Simulation summary

AlH3(NEtMe2) adsorbed on hydroxylated α-Al2O3(0001), with 15.3 bridging OH per nm² (adsorbed without dissociation, 0.73/nm²) was studied in r²SCAN+rVV10, where its d_min(Al_ads-O_surf) equals 1.99 Å, its maximum change in Al–N bond length upon adsorption equals 0.182 Å, its maximum change in Al–H bond length upon adsorption equals 0.036 Å and its maximum change in C–N bond length upon adsorption equals -0.011 Å.
Within vdW-DF2, Al(NMe2)3 adsorbed on Ir(111), with a quarter layer of O in fcc hollows (2×2) (coverage 0.98 per nm², intact) is found to have a d_min(Al_ads-O_surf) of 1.85 Å.
AlMe2Cl adsorbed on α-cristobalite SiO2(101) with 4.9 single silanols per nm² (coverage 0.61 per nm², intact) was studied in r²SCAN+rVV10, where its d_min(Al_ads-O_surf) equals 1.93 Å, its minimum H-bond length, surface O-H···Cl (H···acceptor distance) equals 2.26 Å, its maximum change in Al–Cl bond length upon adsorption equals 0.107 Å and its maximum change in Al–C bond length upon adsorption equals 0.022 Å.
Within r²SCAN+rVV10, AlMe3 adsorbed on amorphous InGaZnO4 with 6.9 OH per nm² (adsorbed without dissociation, 0.86/nm²) (remark: one small patch, and a learned potential made the glass; the surface is metastable, as it has a lower form; at best metastable, as a reacted form is lower in r2SCAN+rVV10) is found to have a d_min(Al_ads-O_surf) of 1.89 Å and a maximum change in Al–C bond length upon adsorption of 0.046 Å.
Within r²SCAN+rVV10, AlMe2(OiPr) adsorbed on 4H-SiC(0001), with one OH on each top Si atom (adsorbed without dissociation, 1.02/nm²) (remark: an idealized termination) is found to have a d_min(Al_ads-O_surf) of 1.93 Å, a shortest H-bond distance r(H···O), surface-donated of 1.59 Å, a maximum change in Al–O bond length upon adsorption of 0.095 Å, a maximum change in C–O bond length upon adsorption of 0.030 Å and a maximum change in Al–C bond length upon adsorption of 0.022 Å.
AlEt3 adsorbed on Si0.5Ge0.5(100), with OH on each dimer's Si and H on its Ge, on alternate sides of the row (adsorbed without dissociation, 0.82/nm²) was studied in r²SCAN+rVV10 (remark: one random arrangement of the alloy; at best metastable, as a reacted form is lower in r2SCAN+rVV10), where its d_min(Al_ads-O_surf) equals 1.96 Å and its maximum change in Al–C bond length upon adsorption equals 0.035 Å.
Within r²SCAN+rVV10, AlCl3/Ge(100)-(2×1) with OH and H on opposite ends of each dimer and every OH on the same side of the row (adsorbed without dissociation, 0.78/nm²) is found to have a d_min(Al_ads-O_surf) of 1.81 Å, a minimum H-bond length, surface O-H···Cl (H···acceptor distance) of 2.41 Å and a maximum change in Al–Cl bond length upon adsorption of 0.084 Å.
the AlCl3 adsorption complex on O-terminated TiN(111), with the O overlayer continuing the N sublattice at 1 ML and one third of its atoms bonded to H (adsorbed without dissociation, 1.08/nm²) was studied in r²SCAN+rVV10 (remark: an idealized termination), where its d_min(Al_ads-O_surf) equals 1.81 Å, its minimum H-bond length, surface O-H···Cl (H···acceptor distance) equals 1.99 Å and its maximum change in Al–Cl bond length upon adsorption equals 0.085 Å.
Within rev-vdW-DF2, AlMe2(OiPr) adsorbed on Mo(110), with half a layer of O in threefold hollows (2×1) (coverage 0.89 per nm², intact) (remark: at best metastable, as a reacted form is lower in r2SCAN+rVV10) is found to have a d_min(Al_ads-O_surf) of 1.87 Å.